According to DFT (LDA), ordered W0.25Mo0.75 [Fm-3m, No. 225] (at 5 GPa) has a calculated energy gap of 0.0 eV.
At the SevenNet-l3i5 (machine-learned potential) level, MoAu5 [P2/m, No. 10] (+0.8% biaxial strain in the (001) plane) shows an E_strained − E_unstrained of 0.278 meV/atom and a mean in-plane stress (negative in compression) of 0.272 GPa.
According to MACE-MPA-0 (machine-learned potential), ScTaNi4Ga2 [P-6m2, No. 187] has a shear modulus (VRH average) of 68.23 GPa, an aggregate Young's modulus Y (VRH) of 178.1 GPa, an elastic constant C11 of 262.1 GPa, an elastic constant C12 of 122.9 GPa, an elastic constant C13 of 89.45 GPa and an elastic constant C33 of 246.1 GPa.
According to r²SCAN+rVV10, ordered As2S1.5Te1.5 [Cm, No. 8] has a hole effective mass mh* harmonically averaged over directions of 0.465 m_0.
According to DFT-r2SCAN, TiVIr6 [P-6m2, No. 187] has a unit cell dimension a of 5.446 Å, a lattice constant c of 4.374 Å, a theoretical density of 18.51 g/cm³, a mean nearest-neighbor separation of 2.691 Å, a minimum distance from V to its nearest neighbors of 2.688 Å and a distance from V to its farthest first-shell neighbor of 2.723 Å.
According to SevenNet-0 (machine-learned potential), Ca2TaCo4Si3 [P-4m2] has a ΔEf of -0.5 eV atom⁻¹.
At the DFT (LDA) level, Sc2Ti3N4 [P-3m1, No. 164] (+2% biaxial strain in the (0001) plane, other dimensions held) shows a DOS within ~0.2 eV of EF of 0.493 states/eV per atom.
According to DFT-PBEsol, orthorhombic BaSi2 (+3.6% biaxial strain in the (100) plane) (remark: doubtful) has an effective mass of electrons of 0.37 m_0.
According to DFT-HSE06, MgAgP [P4/nmm] has a shear modulus (VRH average) of 37.43 GPa, an aggregate Young's modulus Y (VRH) of 97.61 GPa, an elastic constant C11 of 138.6 GPa, an elastic constant C12 of 38.60 GPa, an elastic constant C13 of 65.01 GPa and an elastic constant C33 of 134.9 GPa.
At the DFT-r2SCAN level, Ba3Te2O9 [R-3m] shows a bulk modulus of 102 GPa.
At the SevenNet-0 (machine-learned potential) level, SrGeH6 [Fm-3m, No. 225] shows a wavenumber of the lowest-lying optical phonon at the Brillouin zone centre (negative if imaginary) of -249.5 cm⁻¹.
According to DFT (LDA), RuPb2 [P4/mmm, No. 123] has a wavenumber of the lowest-lying optical phonon at the Brillouin zone centre (negative if imaginary) of 53.71 cm⁻¹.